Calculated properties

Crystal  Case  Theory  Remark  Result
monoclinic (P21/c) ZrO2 with Y on 6.25% of the cation sites and H on 3.12% of the anion sites  stress-free, one quasi-random Zr30Y2O62H2 cell  r²SCAN+rVV10  -  mean BEC of Y 3.86 e; mean BEC of Zr 5.26 e; mean BEC of O -2.64 e; mean BEC of H -0.91 e
t-phase ZrO<sub>2</sub> (P42/nmc) with 12.5% Y (cation-site basis) and 3.12% compensating O vacancies (O-site basis)  coherent with the (001) plane of the polar phase at 0% biaxial strain, in its own most stable orientation, one SQS supercell (Zr<sub>28</sub>Y<sub>4</sub>O<sub>62</sub>)  r²SCAN+rVV10  the tetragonal cell is distorted, and is tetragonal only on average  mean BEC of Y 3.97 e; mean BEC of Zr 5.36 e; mean BEC of O -2.67 e